First-principles data

PBEsol gives Cu self-diffusion along the coincidence interface of Cu(111) with Ti(0001) (matched at 4:3 surface cells, rotated by 30°, Ti strained by -0.6% and -0.6%) (remark: the same calculation in r2SCAN missed its lab check; an idealized interface; metastable, as the host can rebuild around the defect; may depend on the cell's width) a minimum activation energy over directions, referenced to bulk diffusion of -0.60 eV.
HSE06 ΔSCF on r²SCAN+rVV10 geometries gives an O atom (in Cl3HHfLaO2; bonded to H and La; accepting an H bond from O) of the adsorbed product of the step La-O-H* + HfCl4 → La-O-HfCl3* + HCl (earlier: LaCp3 binds at O-H and loses Cp as CpH, then H2O replaces the grafted group's Cp with OH, releasing CpH (twice)) on silanol-terminated SiO₂ (α-cristobalite, (101) face) with 4.9 single ≡Si–OH sites per nm² (coverage 0.61 per nm²) (remark: not checked against measurements; the product may have lower forms) a ΔBE(O 1s) vs. gas-phase H₂O (reference O bonded to 2 H) of -3.57 eV.
r2SCAN predicts that a freestanding nanowire (growth direction [110], diameter 1.04 nm) of cubic Au [Fm3̄m, no. 225] (14 atoms per repeat, 300 K, current along the wire) (remark: not checked against measurements) has a ballistic conductance of 11.1 G₀, a ballistic conductance per unit area of 1.02 ×10¹⁵ S/m², a ballistic conductance per unit area relative to bulk of 1.13 and a σ/σ_bulk in the constant relaxation time approximation with τ = τ_bulk of 1.06.
LAK on r²SCAN geometries gives an In atom (bonded to 5 O; 3.55 Å from the defect) at an O vacancy holding one H (charge +1; as H on metal; the missing O was bonded to 3 In; nearest metals In at 1.8 Å, In at 2.1 Å, In at 3.5 Å, In at 3.6 Å and In at 3.6 Å) in non-crystalline In-Zn oxide of metal composition In:Zn = 2:1 (remark: such values missed their lab check, which had only other elements; a learned potential made the glass; includes a lasting rearrangement of the glass; the sign means little, as η is near 1) a nuclear quadrupole interaction constant C_Q(¹¹⁵In) of 171 MHz.
r2SCAN predicts that a Ga atom (bonded to 4 O; 2.39 Å from the defect) at interstitial H (charge -1; as a hydroxyl; nearest metals Ga at 2.4 Å, Ga at 2.5 Å, Ga at 2.5 Å, Ga at 2.7 Å and In at 3.3 Å) in amorphous InGaZnO_x (In/Ga/Zn molar ratio 1/3/2) (remark: not checked against measurements; a learned potential made the glass; it may ionize in a larger cell; metals trap two of the electrons, and in HSE06 such forms are almost never as stable as charge +1; without the cell's charged background, about 0.2 eV higher per unit of positive charge; with the core hole its sign may differ) has an initial-state contribution to the Ga 1s binding energy shift from the average over Ga atoms in the defect-free film of -0.11 eV and an initial-state gallium 1s core-electron binding energy minus that of the same atom without the defect of 0.41 eV.
a mean-field microkinetic model on r²SCAN+rVV10//rev-vdW-DF2 (worse than guessing on published processes) gives thermal ALD of Ni2Si on Ni-terminated δ-Ni2Si(100) (axes b < a < c) from Ni(CH2CHCH2)Cp, then Si2Cl6, then H2 (doses: 10 Pa for 2 s then 100 Pa for 10 s then 100 Pa for 10 s, with 5 s purges) (remark: this model missed its lab check; growth from the precursor alone may be false; the precursor already loosens a ligand as it lands; the model has no sink for the precursor's carbon, so any that stays limits growth; self-limited growth; the amount may depend on the film's assumed reach) a net Ni atom uptake per ALD cycle at 300 °C of 2.5 atoms/nm², a net Si atom uptake per ALD cycle at 300 °C of 1.3 atoms/nm², a net Ni atom uptake per ALD cycle at 400 °C of 2.9 atoms/nm² and a net Si atom uptake per ALD cycle at 400 °C of 1.5 atoms/nm².
ωB97M-V/C-PCM//B3LYP-D4 predicts that the aqueous cleavage of the Y-O bond of Y(OH)F(H2O)-OY(OH)2(H2O) (a cluster model of Y2O3) by H3PO4 (3 further explicit waters, etchant at 1 mol/L, a path on which the metal first binds the new group) (remark: this method missed its lab check; the vibrations don't confirm a saddle; includes the metal's uptake of water; the metal may hold too few waters; forms with a further bridge, which can be much lower, were left out) has a G_rel of the 4th TS (Y–O bond-breaking step, 25 °C, separated reactants as reference) of -161.9 kJ mol⁻¹.
r²SCAN-D4//ωB97X-D3(BJ) gives the reaction CdBr(g) → Cd(g) + Br(g) (remark: not checked against measurements) a bond cleavage energy at 0 K of 1.72 eV.
r2SCAN predicts that a Zn atom (bonded to 4 O; 3.97 Å from the defect) at interstitial H (charge -1; as a hydroxyl; nearest metals Zn at 2.5 Å, Ga at 2.8 Å, In at 2.9 Å, Zn at 3.0 Å and Ga at 3.1 Å) in a-InGaZnO₄ (cooling rate 270 K/ps) (remark: such values missed their lab check; a learned potential made the glass; metals trap two of the electrons, and in HSE06 such forms are almost never as stable as charge +1; includes a lasting rearrangement of the glass) has an electric quadrupole interaction constant C_Q(⁶⁷Zn) of 20.4 MHz and an EFG asymmetry parameter η of 0.61.
r²SCAN on r²SCAN+rVV10 geometries predicts that a C atom (bonded to H, 2 C and Hf; one of 5 alike) of intact adsorbed HfCp(NMe2)3 on bare Ru(0001) surface (coverage 0.99 per nm²) has a net Bader charge of the carbon atom in the ground state of -0.16 e and a difference between the highest and lowest initial-state C 1s shifts of like atoms of 0.13 eV.
r²SCAN-D4//ωB97X-D3(BJ) predicts that the gas-phase dissociation SiMe3(NMe2) → SiMe2(NMe2) + CH3 (remark: not checked against measurements) has a bond cleavage energy at 0 K of 3.52 eV.
harmonic transition-state theory on r²SCAN+rVV10//rev-vdW-DF2 predicts that the cleavage of one Al–Cl bond of Al(acac)Cl₂* to yield Al(acac)Cl* and Cl* on the Al/Ni-terminated (110) surface of NiAl (acac: acetylacetonate) (remark: the same calculation in rev-vdW-DF2 missed its lab check on barriers) has a log10 of the forward rate coefficient in s⁻¹ at 200 °C of 12.6, a log10 of the forward rate coefficient in s⁻¹ at 300 °C of 12.6, a log10 of the forward rate coefficient in s⁻¹ at 400 °C of 12.7, a log10(k_rev/s⁻¹) at 300 °C, per site at unit coverages of 10.2 and a log10 of the reaction probability per incident gas molecule at 300 °C of 0.0.
RPBE//rev-vdW-DF2 gives AlF adsorbed on Al/Co-terminated CoAl(110) (0.91 nm² cell) (remark: not checked against measurements) a mean adsorption energy per adsorbate at 1.1 per nm² (negative values mean binding) of -2.55 eV, a mean adsorption energy per adsorbate at 6.6 per nm² (negative values mean binding) of -2.51 eV, a mean adsorption energy per adsorbate at 8.8 per nm² (negative values mean binding) of -2.51 eV, a mean adsorption energy per adsorbate at 9.9 per nm² (negative values mean binding) of -2.41 eV, a mean adsorption energy per adsorbate at 11.0 per nm² (negative values mean binding) of -2.27 eV and a mean adsorption energy per adsorbate at 12.1 per nm² (negative values mean binding) of -2.09 eV.
TASK gives hexagonal LuIr₃B₂ [P6/mmm, no. 191] (remark: not checked against measurements; the lattice has imaginary phonons at 295 K in one or more functionals) a ρ₀λ product along a (constant mean free path approximation) of 25.2 ×10⁻¹⁶ Ω m², a ρ₀λ product along c (constant mean free path approximation) of 8.42 ×10⁻¹⁶ Ω m² and a directionally averaged resistivity–mean free path product, constant-λ approximation of 15.1 ×10⁻¹⁶ Ω m².
RPBE//rev-vdW-DF2 gives the reaction 2 Ru(dmbd)(CO)3(g) + 3/2 Si2H6(g) → Ru2Si3(s) + 6 C2H2(g) + 6 CO(g) + 17/2 H2(g) (dmbd: 2,3-dimethylbutadiene) (remark: this method missed its lab check, putting depositions too far uphill) a reaction energy (electronic) of 15.98 eV, a Gibbs free energy of reaction at 200 °C and 1 bar partial pressure of each gas of 3.03 eV, a Gibbs free energy of reaction at 300 °C and 1 bar partial pressure of each gas of 0.72 eV and a Gibbs free energy of reaction at 400 °C and 1 bar partial pressure of each gas of -1.59 eV.
a collision-limit estimate on ωB97M(2)//PBE0-D3(BJ) predicts that the gas-phase reaction HfCl3I → HfCl3 + I (remark: not checked against measurements) has a maximum possible log10 k∞ at 200 °C, k∞ in s⁻¹ of -22.7, a maximum possible log10 k∞ at 300 °C, k∞ in s⁻¹ of -15.8 and a maximum possible log10 k∞ at 400 °C, k∞ in s⁻¹ of -11.1.